the gas-phase ion-pair formation e⁻ + Co(NMe2)2 → Co(NMe2)⁻ + NMe2⁺ (rearranged) + e⁻ was studied in PBE0-D3(BJ)//ωB97X-D3(BJ) (remark: not checked against measurements), where its reaction threshold energy from thermochemistry at 0 K equals 7.90 eV. Within r2SCAN-D4//ωB97X-D3(BJ), the gas-phase dissociative electron attachment e⁻ + Cu(hfac)2 → Cu(hfac) + hfac⁻ (hfac: hexafluoroacetylacetonato) (remark: not checked against measurements) is found to have a reaction threshold energy from thermochemistry at 0 K of -0.37 eV. Within B2GP-PLYP-D3(BJ)//ωB97X-D3(BJ), the gas-phase ion-pair formation e⁻ + TeMe(NiPr2) → Te(NiPr2)⁺ + CH3⁻ + e⁻ (remark: not checked against measurements; a ground state's spin is unsure) is found to have a reaction threshold energy from thermochemistry at 0 K of 9.03 eV. Within ωB97M-V//ωB97X-D3(BJ), the gas-phase dissociative electron attachment e⁻ + CoCp(py) → Co(py) + Cp⁻ (py: pyridine) (remark: not checked against measurements) is found to have a reaction threshold energy from thermochemistry at 0 K of 1.76 eV. the gas-phase ion-pair formation e⁻ + RhCp(NCMe) → Rh(NCMe)⁺ (rearranged) + Cp⁻ + e⁻ (NCMe: acetonitrile) was studied in PBE0-D3(BJ)//ωB97X-D3(BJ) (remark: not checked against measurements), where its reaction threshold energy from thermochemistry at 0 K equals 7.94 eV. the gas-phase dissociative electron attachment e⁻ + SeCl(NEt2) → SeCl + NEt2⁻ was studied in PBE0-D3(BJ)//ωB97X-D3(BJ) (remark: not checked against measurements), where its reaction threshold energy from thermochemistry at 0 K equals 1.68 eV. the gas-phase ion-pair formation e⁻ + P(SiMe3)Cl2 → PCl2⁻ + SiMe3⁺ + e⁻ was studied in r2SCAN-D4//ωB97X-D3(BJ) (remark: not checked against measurements), where its reaction threshold energy from thermochemistry at 0 K equals 7.54 eV. the gas-phase dissociative electron attachment e⁻ + Sb(SMe)3 → Sb(SMe)2 + SMe⁻ was studied in CCSD(T)//ωB97X-D3(BJ) (remark: not checked against measurements), where its reaction threshold energy from thermochemistry at 0 K equals 0.64 eV. Within B2GP-PLYP-D3(BJ)//ωB97X-D3(BJ), the gas-phase ion-pair formation e⁻ + BMe2(NiPr2) → BMe(NiPr2)⁺ + CH3⁻ + e⁻ (remark: not checked against measurements) is found to have a reaction threshold energy from thermochemistry at 0 K of 9.32 eV. the gas-phase ion-pair formation e⁻ + PdCl2(tmeda) → PdCl2⁻ + tmeda⁺ + e⁻ (tmeda: tetramethylethylenediamine) was studied in PBE0-D3(BJ)//ωB97X-D3(BJ) (remark: not checked against measurements), where its reaction threshold energy from thermochemistry at 0 K equals 5.93 eV. Within r2SCAN-D4//ωB97X-D3(BJ), the gas-phase dissociative ionization e⁻ + TeMe(NEt2) → Te(NEt2) + CH3⁺ + 2 e⁻ (remark: not checked against measurements) is found to have a reaction threshold energy from thermochemistry at 0 K of 11.95 eV. Within PBE0-D3(BJ)//ωB97X-D3(BJ), the gas-phase dissociative electron attachment e⁻ + Si(GeH3)(NMe2)3 → Si(NMe2)3 + GeH3⁻ (remark: not checked against measurements) is found to have a reaction threshold energy from thermochemistry at 0 K of 1.55 eV.